Calculated properties

When TaNbCN in Cm (+2.4% uniaxial strain along [100]) is calculated with r²SCAN, the density of states N(E) averaged over approximately E_F ± 0.2 eV is 0.523 states/eV per atom and the avg. Fermi velocity v_F is 3.387 10⁵ m/s.